Calculated properties

PBEsol+SOC predicts that the (100) surface plane of UOSe (P4/nmm) (7.6 Å thick film) has a surface energy of 1.0 J/m².

optPBE-vdW predicts that the (001) surface plane of FeAs₄ (C2/m) (13.9 Å thick film) has a surface energy of 1.2 J/m².

r²SCAN predicts that the (010) surface plane of K₂PbSSe (P2₁/m) (6.5 Å thick film) has a surface energy of 0.3 J/m².

LDA+SOC predicts that the (0001) surface plane of CrRu₃ (P6₃/mmc) (4.2 Å thick film) (remark: doubtful: it includes the strain energy of another functional's geometry) has a surface energy of 2.8 J/m².

r²SCAN predicts that the (11-20) surface plane of Ti₄SnBiN₂ (P-6m2) (6.4 Å thick film) has a surface energy of 1.3 J/m².

PET-OMat-S (machine-learned potential) gives the (010) surface plane of Pd₂Sn (Pnma) (6.5 Å thick film) a surface energy of 1.0 J/m².

LDA (VWN) gives the (110) surface plane of Ti₃WRu₂ (P4/mmm) (8.7 Å thick film) (remark: doubtful: it includes the strain energy of another functional's geometry) a surface energy of 3.0 J/m².

GGA-PBEsol gives the (101) surface plane of Sr₄Ag (I4/m) (11.2 Å thick film) a surface energy of 0.5 J/m².

DFT-LDA gives the (10-10) surface plane of Ca₃Ag₃As₂Sb (P-62m) (12.5 Å thick film) (remark: doubtful: it includes the strain energy of another functional's geometry) a surface energy of 1.1 J/m².

GGA-PBEsol gives the (11-20) surface plane of Pt₂NiAg (R-3m) (8.2 Å thick film) a surface energy of 2.1 J/m².

r²SCAN predicts that the (100) surface plane of NbMoO₄ (I-4m2) (7.9 Å thick film) has a surface energy of 1.3 J/m².

GGA-PBEsol predicts that the (100) surface plane of Cs₂UO₄ (I4/mmm) (6.6 Å thick film) has a surface energy of 0.5 J/m².

MACE-MPA-0 (machine-learned potential) predicts that the (001) surface plane of Ti₃In (Pmmn) (10.5 Å thick film) has a surface energy of 1.4 J/m².

EAM (force field) gives the (110) surface plane of Ta₅W₄ (I4/mmm) (6.8 Å thick film) a surface energy of 2.2 J/m².

HSE gives the (100) surface plane of Hf₂Zn (I4/mmm) (9.6 Å thick film) (remark: doubtful: it includes the strain energy of another functional's geometry) a surface energy of 2.0 J/m².

GGA-PBEsol predicts that the (010) surface of CaMnF6 (C2/m) (11.4 Å film) has a surface energy of 0.5 J/m².

HISS gives the (010) surface plane of NbPtSi (Pnma) (3.8 Å thick film) (remark: doubtful: it includes the strain energy of another functional's geometry) a surface energy of 2.5 J/m².

DFT-LDA predicts that the (100) surface of KBH4 (P42/nmc) (9.3 Å film) (remark: doubtful: it includes the strain energy of another functional's geometry) has a surface energy of 0.3 J/m².

DFT-LDA predicts that the (101) surface of La4Sc (I4/mmm) (7.2 Å film) (remark: doubtful: it includes the strain energy of another functional's geometry) has a surface energy of 1.0 J/m².

r²SCAN+D3(BJ) predicts that the (100) surface of Mg7InSn2 (I4/mmm) (4.8 Å film) has a surface energy of 0.8 J/m².

GGA-PBEsol gives the (001) surface plane of Sc₂ZrN₃ (Immm) (9.5 Å thick film) a surface energy of 2.8 J/m².

r²SCAN gives the (110) surface plane of RuPtNi₂ (P4/mmm) (7.4 Å thick film) a surface energy of 2.6 J/m².

r²SCAN gives the (100) surface plane of NbWGe₄ (C2/m) (12.5 Å thick film) a surface energy of 1.4 J/m².

HSE gives the (0001) surface of Mg4Pt3 (R-3m) (21.2 Å film) (remark: doubtful: it includes the strain energy of another functional's geometry) a surface energy of 0.9 J/m².